DFT results

r²SCAN with HSE06 band edges predicts that a N self-interstitial (Nᵢ) in spinel Ge₃N₄ (remark: further charges may be stable) has an acceptor ionization energy (0/−) of 2.28 eV and an acceptor level (0/−) below E_c of 1.16 eV. DFT (r2SCAN) gives ThCr2Si2-type Co₂LaSi₂(001) surface (La-terminated, with Si beneath) an electron work function of 2.34 eV. hybrid DFT (HSE06) gives a Zr dopant on a Hf site next to a missing Hf atom (Zr_Hf–v_Hf) in monoclinic HfO₂ (remark: Zr_Hf–v_Hf(-4) may not be converged; shallow levels aren't counted) a lower limit of the stable charge-state range of -4 e. DFT (r2SCAN) gives CrB-type CoTh(110) surface (Th-terminated, with Co beneath) an E_surf of 1.63 J m⁻². r²SCAN with HSE06 band edges predicts that Cu at an interstitial site (Cuᵢ) in α-AgI₃O₈ has a number of unpaired electrons in the +2 charge state of 1, a number of unpaired electrons in the +1 charge state of 0.00 and a number of unpaired electrons in the -1 charge state of 0.00. r²SCAN with HSE06 band edges gives a La dopant on a Ca site (La_Ca) in orthorhombic Ca₂Si (site 4c at 0.02 0.25 0.18, in the growth that favours it most) (remark: further charges may be stable) a formation energy (charge +1, Fermi level at VBM) of -0.23 eV and a formation energy (charge 0, Fermi level at VBM) of 0.47 eV. r²SCAN+rVV10 gives ordered Hg₀.₇₅Cd₀.₂₅Br₂ (space group R3̄m, No. 166) a Cd–Br nearest-neighbor distance of 2.79 Å and a Hg–Br nearest-neighbor distance of 2.81 Å. r²SCAN with HSE06 band edges predicts that Zn on Ba's site in BaZnAsF (space group P4/nmm) (in the growth that favours it most) has a defect formation enthalpy with the Fermi energy at midgap of 2.44 eV. r²SCAN+rVV10 predicts that UOBr₂ (space group Cm, No. 8) has an on-site magnetic moment m_U of 1.67 μB and an on-site magnetic moment m_O of -0.04 μB. r²SCAN with HSE06 band edges predicts that a Mg dopant on a Na site (Mg_Na) in Ba₄NaSb₃O₁₂ (space group Im3̄m, No. 229) (remark: further charges may be stable) has a donor level (+/0) above E_v of 3.57 eV and a donor ionization energy (+/0) of 0.01 eV. hybrid DFT (HSE06) gives H on O's site in monoclinic ZrO2 (space group P21/c) (site 4e at 0.43 0.17 0.66) an emission bandwidth at 300 K for hole capture by a center of charge 0 of 0.62 eV. r²SCAN with HSE06 band edges gives a missing W atom (v_W) in WSc₂O₆ (space group P4₂/mnm, No. 136) a number of unpaired electrons in the +2 charge state of 0.00, a number of unpaired electrons in the +1 charge state of 1, a number of unpaired electrons in the 0 charge state of 0.00, a number of unpaired electrons in the -1 charge state of 1, a number of unpaired electrons in the -2 charge state of 0.00 and a number of unpaired electrons in the -4 charge state of 0.00. DFT (r2SCAN) predicts that the (100) surface of TbIrGe2 (space group Immm) (ending in TbIrGe2 over TbIrGe2) has a tensile surface stress τ averaged over in-plane directions of 1.7 N/m. r²SCAN+U predicts that the (112) surface of Ba3CrO5 (space group I4/mcm) (ending in half a plane of Ba over O) has an E_surf of 0.75 J m⁻². DFT (r2SCAN) gives a neutral missing Si atom (v_Si) in Ge₇Si₂₅ (space group P1, No. 1) (site 1a at 0.5 0.5 0.25, Si-rich) (remark: ends as Ge on Si's site beside a vacancy of Ge) an energy of formation of 3.32 eV. r²SCAN+U predicts that a neutral O vacancy in CoSb2O6 (space group P42/mnm) (site 8j at 0.3 0.3 0.33, O-rich) has a ΔM_net of 0.0 μB.